{"formula": "Bi(HSeO3)(SeO3)", "sg": "Cmc21", "case": "holes", "xc": "r2SCAN with spin–orbit coupling", "Seebeck coefficient at 600 K (doping 1e+18 per cm³) [μV/K]": 735, "Seebeck coefficient at 600 K (doping 1e+19 per cm³) [μV/K]": 536, "Seebeck coefficient at 600 K (doping 1e+20 per cm³) [μV/K]": 339, "Seebeck coefficient at 600 K (doping 1e+21 per cm³) [μV/K]": 152}